DFT results

Within DFT-LDA, rhombohedral CsRbK2ZnP2 (R3m) (remark: without LO-TO splitting) is found to have a highest Γ-point phonon frequency of 428 1/cm.
Within PET-OMAD-S (machine-learned potential), tetragonal In2TeS4 (I4/m) is found to have a formation energy from the elements of -0.39 eV atom⁻¹.
Within r²SCAN, TlIO3 (R3m) is found to have a mean atomic volume of 18.6 A^3/atom.
Within r²SCAN, cubic SrAg4In (F-43m) (in the unit cell of SrPt4In) is found to have an electronic density of states near the Fermi level (within about 0.2 eV) of 0.407 states/eV per atom, a ħω_p (directional average) of 5.038 eV and a (ρλ)_avg over directions of 13.25 10⁻¹⁶ Ω m².
tetragonal AgMg2InO4 (I-42m) was studied in WC (remark: doubtful: it includes the strain energy of another functional's geometry), where its formation energy from the elements equals -1.75 eV atom⁻¹.
Within GW (G0W0@HSE06), monoclinic GaAlS2Se (Cm) is found to have a theoretical direct gap Eg,dir of 3.666 eV.
Within GGA-PBEsol, SrPb5Te6 (C2/m) (at 4.5 GPa) is found to have a theoretical band-gap energy of 0.86 eV.
Within HSE, trigonal ordered Ga0.25Al0.75As0.25Sb0.75 (P3m1) (-1.2% [0001] uniaxial strain) is found to have a theoretical direct gap Eg,dir of 0.265 eV, a ΔE vs. the undeformed cell of 1.508 meV/atom and a uniaxial tensile stress (negative in compression) of -1.440 GPa.
Within r2SCAN+D3(BJ)-ATM, FrRb3I4 (Cmmm) is found to have a mean atomic volume of 52.4 A^3/atom.
Within SevenNet-0 (machine-learned potential), tetragonal HfPd6Zn (P4/mmm) (biaxially strained by +1.5% in the (001) plane) (remark: without LO-TO splitting) is found to have a highest Γ-point phonon frequency of 170 1/cm.
Th4N4BrF3 (I4mm) was studied in r²SCAN, where its lowest zone-center optical phonon frequency (negative if imaginary) equals -99.43 1/cm, its average electronic part of the relative permittivity equals 5.101, its direction-averaged n(0) equals 2.259 and its extraordinary minus ordinary refractive index equals -0.242.
GaAl4N5 (I4/m) was studied in GGA-PBEsol (remark: without LO-TO splitting), where its highest Γ-point phonon frequency equals 685 1/cm.
Within r²SCAN, tetragonal ScAuAg (I4mm) is found to have an electron-phonon resistivity at 300 K of 10.0 uOhm cm.
Within r²SCAN, trigonal Nb3AlC2N2 (P3m1) is found to have a formation energy from the elements of -0.58 eV atom⁻¹.
cubic ScTaMo4 (F-43m) was studied in SOGGA, where its electronic density of states near the Fermi level (within about 0.2 eV) equals 0.491 states/eV per atom.
Within SCAN0, monoclinic ordered In0.25Ga0.75As0.75Sb0.25 (Pm) is found to have a mean atomic volume of 25.0 A^3/atom.